According to LDA, Mn4Se3Te [Pmm2] (-1.2% uniaxial strain along [100]) has a magnetic moment per atom of 0.00 μB/atom.

According to PBE+U, rhombohedral Rb₂Mn₃HfF₁₂ [R3̄m, No. 166] has a magnetic moment per atom of 0.28 μB/atom.

According to PBE, monoclinic CdMnSe₂ [C2/m, No. 12] (+0.5% equibiaxial strain in (010)) has a magnetic moment per atom of 0.00 μB/atom.

According to r²SCAN, Bi2RuAlO6 [Pmm2] has a magnetic moment per atom of 0.11 μB/atom.

When NiMnSb (F-43m) is measured, the saturation moment per atom is 1.31 μB (cubic). At the PBE level, half-Heusler NiMnSb shows a magnetic moment per atom of 1.33 μB/atom.

According to PBE, cubic Fe₇Ni [Im3̄m, No. 229] ([110] axis strained by +3%, remaining dimensions unchanged) has a magnetic moment per atom of 2.32 μB/atom.

According to r²SCAN, monoclinic RbK₅Cr₂O₇ [Pc, No. 7] has a magnetic moment per atom of 0.00 μB/atom.

At the PBE level, tetragonal HfNbZrTiO₈ [I4̄, No. 82] shows a magnetic moment per atom of 0.03 μB/atom.